DFT results

| Compound | Space group | Case | Theory | Remark | Result |
|---|---|---|---|---|---|
| gaseous AlFCl | - | name: chlorofluoroaluminium | ωB97M-V without VV10//ωB97X-D3(BJ) | not checked against measurements | α_iso (static, electronic) 6.82 Å3 |
| monoclinic HfO₂ | P2₁/c | Hf-site Si next to an O interstitial, in its lowest form at each charge | r²SCAN | not checked against measurements | (+1/0) charge transition level above the VBM 0.51 eV; pressure coefficient of the (+1/0) charge transition level with respect to the valence band edge 41 meV/GPa; shift per unit pressure of the (+1/0) trap depth measured from the conduction band edge, E_C − E_T -35 meV/GPa |
| dried amorphous SiO2, with strained, exposed Si and 1.4 free OH per nm² | - | Ta atom (in C8H24N4Ta; bonded to 4 N, and to O of the surface) of reacted Ta(NMe2)5 (split into C8H24N4Ta (on O) and C2H6N (on Si)), coverage 0.69 per nm² | PBEsol ΔSCF on r²SCAN+rVV10 geometries | its lab check passed, but had no case like this; one small patch, and a learned potential made the glass; the surface is metastable, as it has a lower form; its calibration, in a metal, may not carry over; other products may be lower; less sure for a transition metal in a compound | Ta 4f7/2 BE (vs. E_vac of the adsorbate-free surface, one-point calibration to experiment) 29.69 eV |
| gaseous FeCpH⁻ | - | quartet, anion of: (cyclopentadienyl)hydridoiron | ωB97X-D3(BJ) | - | zero-point energy E_ZP 2.362 eV |
| the gas-phase reaction [SiMe2]2 → 2 SiMe2 | - | - | PBE0-D3(BJ) | not checked against measurements | Δ_dissH(298 K) 249.4 kJ mol⁻¹; entropy of reaction at 298 K and 1 bar 186 J/(mol K) |
| isolated neutral Ti–Lu atom pair | - | lowest electronic state found, spin-unrestricted | scalar-relativistic CCSD(T) | unlike r2SCAN's | twice the total spin projection (2S_z) at 1.8 Å 1 |
| free-standing (111) slab of polar orthorhombic (Pca21) Hf₀.₅Zr₀.₅O₂ with 5 cation layers | - | polar axis c, Hf and Zr in alternate planes, 1×2 cell, with 3 × (OH⁻ added on the positive face and H⁺ added on the negative face) per 91 Å² cell | one-shot HSE06 on r²SCAN+rVV10 orbitals and geometries | not checked against measurements; sensitive to the arrangement of H; the k-mesh can miss a band edge | electron affinity χ of the positively poled surface, referenced to the bulk conduction band minimum 1.57 eV; EA (bulk band edge, negative polar face) 0.78 eV |
| ZnO | - | Zn-site Mn, charge +2, spin 3/2, about Cs symmetry, nucleus: Zn with 4 O at 1.93 to 2.15 Å, 3.27 Å from the atom with the most spin | DD-PBE0 on HSE06 geometries | - | eQV_zz/h (⁶⁷Zn) 31.5 MHz; Voronoi spin population of the atom 0.002 electrons |
| Os2Al3 | I4/mmm | Cl on Al's site, the 2a Al site | RPBE + defect scattering theory | not checked against measurements | orientationally averaged specific residual resistivity (dilute limit) 42.3 μΩ cm per at.% |
| amorphous InGaZnO4 | - | Zn atom (with a share of the trapped electrons; neighbours O at 1.96, 2.01 and 2.12 Å; nearest metal Ga at 2.35 Å; 2.63 Å from the defect) at interstitial H (charge -1; as a hydroxyl; nearest metals Zn at 2.3 Å, Zn at 2.5 Å, Ga at 2.6 Å, Zn at 2.6 Å and Ga at 2.7 Å) | r²SCAN | a learned potential made the glass; metals trap two of the electrons, and in HSE06 such forms are almost never as stable as charge +1 | additional s electron count in the atom's sphere compared with its defect-free value 0.09 |
| H interstitial in amorphous In-Zn-O (In:Zn = 1:3) | - | charge 0, with H bonded to Zn at 1.71 Å, Zn at 2.13 Å, and 2.48 Å from the nearest O | r²SCAN | a learned potential made the glass | Bader atomic charge of H -0.20 e |
| amorphous 3:1:1 indium-gallium-zinc oxide | - | O atom (bonded to 3 In and 1 Ga; 3.20 Å from the defect) at interstitial H (charge -1; as a hydroxyl; nearest metals Ga at 2.3 Å, In at 2.5 Å, In at 2.5 Å, In at 2.8 Å and Ga at 2.9 Å) | r²SCAN | not checked against measurements; a learned potential made the glass; it may ionize in a larger cell; metals trap two of the electrons, and in HSE06 such forms are almost never as stable as charge +1; includes a lasting rearrangement of the glass; without the cell's charged background, about 0.2 eV higher per unit of positive charge; with the core hole its sign may differ | initial-state ΔBE(O 1s) vs. the O mean in the defect-free film 0.02 eV; O 1s binding energy shift in the initial-state approximation, relative to the same atom without the defect 0.06 eV |
| 180° domain wall on (100) in polar orthorhombic (Pca21) ZrO₂ | - | with the tetragonal pattern kept and the polar layers in register, strained across the polar axis by +1.5% along a and 0% along b | r²SCAN+rVV10 | not checked against measurements | domain wall energy per unit area 214.6 mJ/m²; barrier for the whole wall to move one step, with oxygen staying in its cation tetrahedron 72.8 mJ/m²; critical electric field for barrier-free sideways motion of the whole domain boundary at 0 K, with no O leaving its cation tetrahedron 7.0 MV/cm; difference in polarization between the two sides of the wall, O staying in its cation tetrahedron 101.4 μC/cm2; lattice expansion perpendicular to the wall plane 3 pm |
| HfB2 | P6/mmm | slip by [0001] on (11-20), between atomic planes 1.57 Å apart | r²SCAN | not checked against measurements | unstable stacking-fault energy, relaxed only along the normal 3542 mJ/m²; position of the unstable stacking fault as a fraction of the slip vector (normal relaxation only) 0.37; maximum restoring stress, relaxation along the plane normal only 48.95 GPa |
| (Al, V)-codoped t-ZrO₂ (P42/nmc) with dopants on 9.38% and 9.38% of cation sites, respectively | - | stress-free, one quasi-random Zr26Al3V3O64 cell | r²SCAN+rVV10 | the tetragonal cell is distorted, and is tetragonal only on average | mean Al charge state from Bader partitioning, positive for electron loss 2.59 e; mean Zr charge state from Bader partitioning, positive for electron loss 2.69 e; mean V charge state from Bader partitioning, positive for electron loss 2.35 e; mean O charge state from Bader partitioning, positive for electron loss -1.32 e |
| a-InZnO (In:Zn = 1:5) | - | Zn atom (bonded to 3 O and 1 H; to 3 O without the defect; 1.70 Å from the defect) at interstitial H (charge -1; as H on metal; nearest metals Zn at 1.6 Å, Zn at 1.7 Å, Zn at 2.7 Å, Zn at 2.8 Å and In at 2.8 Å) | r²SCAN | not checked against measurements; a learned potential made the glass; usually not the lowest form at this charge; without the cell's charged background, about 0.2 eV higher per unit of positive charge; with the core hole its sign may differ | initial-state ΔBE(Zn 1s) vs. the Zn mean in the defect-free film 0.57 eV; Zn 1s binding energy shift in the initial-state approximation, relative to the same atom without the defect -0.46 eV |
| α-Al₂O₃ | - | Al-site Mg next to interstitial H, charge +2, spin 1, about C1 symmetry, nucleus: Al with 6 O at 1.83 to 2.00 Å, 3.26 Å from the atom with the most spin | HSE | the isotropic part lacks core polarization | ²⁷Al principal hyperfine constant A_ii (smallest in magnitude) -11.7 MHz; intermediate-magnitude principal value of the ²⁷Al hyperfine tensor -13.1 MHz; ²⁷Al principal hyperfine constant A_ii (largest in magnitude) -13.8 MHz |
| Mg-doped wurtzite ZnO with Mg on 25% of cation sites | - | stress-free, one quasi-random Zn36Mg12O48 cell, single domain | HSE | not checked against measurements | elastic stiffness C11 210 GPa; elastic stiffness C12 116 GPa; elastic stiffness C13 101 GPa; elastic stiffness C33 204 GPa; elastic stiffness C44 46 GPa |
| aqueous cleavage of the Si-O bond of Si(CH3)3-OSi(OH)3 (a cluster model of a silylated oxide or low-k film) by acid hydrolysis with H3O⁺ | - | 3 further explicit waters, etchant at 1 mol/L, direct path with no adduct | r²SCAN-D4/SMD//B3LYP-D4 | this method missed its lab check; probably too high, as the hydronium must stay beside the bond | ΔG of the reactant complex vs. separated reactants (25 °C) 18.8 kJ mol⁻¹; Gibbs energy of the transition state relative to the separated reactants (Si-O forms, Si-O breaks and H transfer, 25 °C) 97.8 kJ/mol; Gibbs free energy change from the separated reactants to the product complex at 25 °C 38.0 kJ mol⁻¹ |
| clean W(110) | - | reaction Mo(cht)(CO)3 → C10H7MoO3* + H* (by C-H scission; Mo(cht)(CO)3 = tricarbonyl(cycloheptatriene)molybdenum) at a full inhibitor layer of aniline (bound by aniline → C6H6N* + ½ H2; 2.0 per nm²), 1.48 nm² cell | rev-vdW-DF2//r²SCAN+rVV10 | not checked against measurements | energy of the transition state with respect to the separated reactants -0.71 eV; activation energy from the adsorbed state 0.17 eV; E_TS(inhibited) − E_TS(uninhibited), each at its best site 4.54 eV; reaction energy from the separated reactants to the adsorbed products -1.33 eV |
| amorphous 3:2:1 indium-gallium-zinc oxide | - | O atom (bonded to 4 In; 3.91 Å from the defect) at an O vacancy (charge 0; the missing O was bonded to 2 In and 2 Ga; nearest metals In at 2.1 Å, In at 2.1 Å, Ga at 2.1 Å, Ga at 2.4 Å and In at 3.5 Å) | HSE06 on r²SCAN geometries | such values missed their lab check; a learned potential made the glass | ¹⁷O NMR quadrupolar coupling parameter C_Q 2.05 MHz |
| initially bare GaN(101̄0) surface at HCl coverage of 3.0 nm⁻² | - | 0.99 nm² cell | r²SCAN+rVV10 | - | average Bader charge on added Cl atoms coordinated to 1 Ga -0.63 e; average Cl–Ga distance for added Cl with 1 bonded Ga neighbours 2.172 Å |
| the gas-phase dissociation n-C3F7⁻ → C2F5⁻ + CF2 | - | parent molecule: heptafluoropropyl radical | ωB97M-V//ωB97X-D3(BJ) | not checked against measurements | dissociation energy at 0 K 2.32 eV |
| *MoOCl₄ → *MoCl₄ + *O on Mo(110) predosed with oxygen to 10.7 atoms nm⁻² | - | 1.12 nm² cell | rev-vdW-DF2 | this method missed its lab check on clean surfaces' barriers; the layer rearranges into a higher form than its reference, and a lower one may exist; a pose with a barely broken bond is lower; an adsorbed state may be short-lived; it may split as it lands; the layer has a lower arrangement that the search missed; the barrier may be far too high, as the path may not begin at the reactant's lowest pose | E_TS − E_IS, with the adsorbed reactant as initial state 0.88 eV |